Computed values

* the gas-phase dissociative electron attachment e⁻ + BHCl → BH + Cl⁻: CCSD(T)//ωB97X-D3(BJ) (remark: not checked against measurements) minimum energy thermochemically required for the reaction at 0 K 0.76 eV
* reaction OH* → H* + O* on Si-terminated tetragonal MoSi2(112) precovered with 7.3 O per nm², surface cell area 1.24 nm²: harmonic transition-state theory on r2SCAN+rVV10//rev-vdW-DF2 (remark: the same calculation in rev-vdW-DF2 missed its lab check on clean surfaces' barriers; the surface itself rearranges; the layer rearranges into a lower form than its reference; the layer has a lower arrangement that the search missed; counts from the reactant's rearranged layer; may include a further rebuilding of the surface) base-10 logarithm of the forward reaction rate constant in s⁻¹ at 200 °C 8.5, base-10 logarithm of the forward reaction rate constant in s⁻¹ at 300 °C 9.3, base-10 logarithm of the forward reaction rate constant in s⁻¹ at 400 °C 9.8, log10 of the reverse rate constant in s⁻¹ at 300 °C, per site at unit coverages -1.9
* rutile TiO2 with 1 Hf for Ti in 8 formula units, (001) film at -2% biaxial strain, space group C2/m, the ideal rutile cell's axes a ≤ b, single domain at 0 K and fixed strain: DFT (PBEsol) (remark: the same calculation in r2SCAN+rVV10 missed its lab check; undoped rutile TiO2 comes out much too soft) minimum principal static relative permittivity 120, middle principal value of the diagonalised static permittivity tensor 137, max. principal static k-value 424
* gas-phase reaction TaF5 + H2S → TaF4(SH) + HF: transition-state theory on PBE0-D3(BJ) (remark: not checked against measurements; the saddle lies below the separated products; the barrier from the reactants' complex may be much higher) log10 of the pseudo-first-order rate coefficient (s⁻¹) at 200 °C under 100 Pa of the co-reactant -0.7, log10 of the pseudo-first-order rate coefficient (s⁻¹) at 300 °C under 100 Pa of the co-reactant -0.1, log10 of the pseudo-first-order rate coefficient (s⁻¹) at 400 °C under 100 Pa of the co-reactant 0.4